DFT results

[r²SCAN] Br6 Ga1 In2 Sc1 in Fm-3m: density = 4.01 g/cm³, energy above competing phases = 112 meV/atom, cohesive energy = 3.09 eV/atom
[r²SCAN] Cs1 Li1 Pb2 Te3 in R3m: density = 6.08 g/cm³, energy above competing phases = 18 meV/atom, cohesive energy = 2.91 eV/atom
[r²SCAN] laurionite-type lead hydroxybromide: density = 6.55 g/cm³, energy above competing phases = -35 meV/atom, cohesive energy = 3.51 eV/atom; vs lab value: density 6.721 g/cm³ (rhombic (laurionite-type, bromolaurionite), single crystal, 292 K, printed as specific gravity)
[r2SCAN+rVV10] Pt1 Se2 Y2 in R-3m: density = 6.38 g/cm³, energy above competing phases = 388 meV/atom, cohesive energy = 5.54 eV/atom
[GGA-PBEsol] CaBe2Si2 in I4/mmm: density = 2.58 g/cm³, states at Fermi level = 0.21 per eV per atom
[r2SCAN+rVV10] B23 Bi8 Ga1 S48 in P1: density = 3.38 g/cm³, energy above competing phases = 30 meV/atom, cohesive energy = 4.40 eV/atom
[r2SCAN+U] Li3 O4 U1 in I4/mmm: density = 6.40 g/cm³, energy above competing phases = -37 meV/atom
[r²SCAN] ZnIn2Se4 (zinc indium selenide) in Amm2: density = 5.25 g/cm³, energy above competing phases = 36 meV/atom, cohesive energy = 3.06 eV/atom; vs lab value: ZnIn2Se4 (defect chalcopyrite, I-4): density 5.44 g/cm³